Calculated properties

transition-state theory on r2SCAN+rVV10 gives the reaction HfCl4 → HfCl4* (between the inhibitors) at a full inhibitor layer of pinacolborane (bound by HBpin + H* → BC6H12O2* + H2; 3.3 per nm²), less one molecule per cell, on a-HfO2 (6.7 OH/nm²) (1.19 nm² supercell, gas pressure 10 Pa) (remark: not checked against measurements; from a constrained structure, not a true saddle; one patch of a glass that a learned potential made; the top may be a constrained point on the way into the layer; with estimated vibrations) a log10(ν / s⁻¹) of the reaction out of the adsorbed state at 250 °C of 12.5 and a common logarithm of the forward reaction rate coefficient (per second, from the adsorbed state) at 250 °C of 12.7.